## MgZnSi2O6 [#8], +1% uniaxial strain parallel to [010]
DFT (PBEsol) results
longest Si bond length in the first coordination shell: 1.708 Å
mean ε_trans: -0.325 %